{"formula": "LiGaSiSe4", "sg": "I222", "case": "(110) surface", "xc": "r2SCAN", "surface energy [J/m²]": 0.10}